Simulation summary

Formula & Symmetry & System & Theory & Remark & Result \\
\hline
HfSiO4 & I41/amd & N on O's site, net spin 1 μB at charge +2 and 0 μB at charge +1, in a metastable form at charge +1 & DFT-r2SCAN & one charge is never the lowest (negative U); the same atoms are lower as another defect; such values missed their lab check & accepting-mode phonon energy ħΩ for charge state +2, along the +2/+1 configuration coordinate 39 meV; Franck–Condon relaxation energy in charge state +1 after a vertical transition from charge state +2 1.24 eV; dimensionless Huang–Rhys coupling constant S for the defect relaxing in charge state +1 from its charge +2 geometry 26; accepting-mode phonon energy ħΩ for charge state +1, along the +2/+1 configuration coordinate 40 meV; FWHM at 0 K of the luminescence from electron capture by a centre of charge +2 0.61 eV \\
MgO (magnesium monoxide) & Fm-3m, No. 225 & Zn substituting for Mg (Zn_Mg), net spin 1 μB at charge +1 and 0 μB at charge 0 & DFT-r2SCAN & one charge would lose its carrier to a band; such values missed their lab check & accepting-mode phonon energy ħΩ for charge state +1, along the +1/0 configuration coordinate 40 meV; Franck–Condon relaxation energy in charge state 0 after a vertical transition from charge state +1 0.57 eV; dimensionless Huang–Rhys coupling constant S for the defect relaxing in charge state 0 from its charge +1 geometry 7.1; accepting-mode phonon energy ħΩ for charge state 0, along the +1/0 configuration coordinate 64 meV; FWHM at 0 K of the luminescence from electron capture by a centre of charge +1 0.54 eV \\
HfZrO4 (hafnium zirconate) & Pc, No. 7 & La substituting for Hf (La_Hf), net spin 1 μB at charge 0 and 0 μB at charge -1 & DD-r2SCAN & the same atoms are lower as another defect; such values missed their lab check & accepting-mode phonon energy ħΩ for charge state 0, along the 0/-1 configuration coordinate 28 meV; Franck–Condon relaxation energy in charge state -1 after a vertical transition from charge state 0 1.44 eV; dimensionless Huang–Rhys coupling constant S for the defect relaxing in charge state -1 from its charge 0 geometry 42; accepting-mode phonon energy ħΩ for charge state -1, along the 0/-1 configuration coordinate 30 meV; FWHM at 0 K of the luminescence from electron capture by a centre of charge 0 0.59 eV \\
m-zirconium(IV) oxide & - & Y substituting for Zr (Y_Zr), net spin 2 μB at charge +1 and 1 μB at charge 0, in a metastable form at charge 0 & DFT-HSE06 & the same atoms are lower as another defect; such values missed their lab check & accepting-mode phonon energy ħΩ for charge state +1, along the +1/0 configuration coordinate 31 meV; Franck–Condon relaxation energy in charge state 0 after a vertical transition from charge state +1 1.29 eV; dimensionless Huang–Rhys coupling constant S for the defect relaxing in charge state 0 from its charge +1 geometry 32; accepting-mode phonon energy ħΩ for charge state 0, along the +1/0 configuration coordinate 36 meV; FWHM at 0 K of the luminescence from electron capture by a centre of charge +1 0.54 eV \\
zinc-blende gallium monoarsenide & - & O substituting for As (O_As), net spin 1 μB at charge 0 and 0 μB at charge -1 & DFT-r2SCAN & one charge is never the lowest (negative U); one vibration describes it poorly; such values missed their lab check & accepting-mode phonon energy ħΩ for charge state 0, along the 0/-1 configuration coordinate 14 meV; dimensionless Huang–Rhys coupling constant S for the defect relaxing in charge state -1 from its charge 0 geometry 25; accepting-mode phonon energy ħΩ for charge state -1, along the 0/-1 configuration coordinate 18 meV \\
wurtzite GaN & P63mc & Ge on Ga's site next to Li on Ga's site, net spin 2 μB at charge +1 and 1 μB at charge 0 & DFT-r2SCAN & one charge would lose its carrier to a band; such values missed their lab check & accepting-mode phonon energy ħΩ for charge state +1, along the +1/0 configuration coordinate 21 meV; Franck–Condon relaxation energy in charge state 0 after a vertical transition from charge state +1 0.28 eV; dimensionless Huang–Rhys coupling constant S for the defect relaxing in charge state 0 from its charge +1 geometry 5.4; accepting-mode phonon energy ħΩ for charge state 0, along the +1/0 configuration coordinate 36 meV \\
alpha-quartz SiO2 & P3221 & Al on Si's site next to Ge on Si's site, net spin 2 μB at charge +1 and 1 μB at charge 0, in a metastable form at charge +1 & HISS & the pair isn't bound at some charges; such values missed their lab check & accepting-mode phonon energy ħΩ for charge state +1, along the +1/0 configuration coordinate 38 meV; Franck–Condon relaxation energy in charge state 0 after a vertical transition from charge state +1 1.60 eV; dimensionless Huang–Rhys coupling constant S for the defect relaxing in charge state 0 from its charge +1 geometry 29; accepting-mode phonon energy ħΩ for charge state 0, along the +1/0 configuration coordinate 47 meV \\
β-gallium sesquioxide & - & K substituting for Ga (K_Ga), on the Ga site with 6 O neighbours at a mean 2.00 Å, net spin 0 μB at charge 0 and 1 μB at charge -1 & DFT-r2SCAN & one charge is never the lowest (negative U); such values missed their lab check & accepting-mode phonon energy ħΩ for charge state 0, along the 0/-1 configuration coordinate 66 meV; accepting-mode phonon energy ħΩ for charge state -1, along the 0/-1 configuration coordinate 28 meV \\